Simulation summary

[ωB97X-D3(BJ)] gaseous NbO(NH2)3, name: triamidooxoniobium (remark: a structure keeps a stray imaginary mode): Nb-O distance = 1.691 Å, Nb-N distance (center to ligand) = 1.989 Å, smallest N-Nb-N angle = 110 degrees, largest N-Nb-N angle = 111 degrees, smallest N-Nb-O angle = 108 degrees, largest N-Nb-O angle = 109 degrees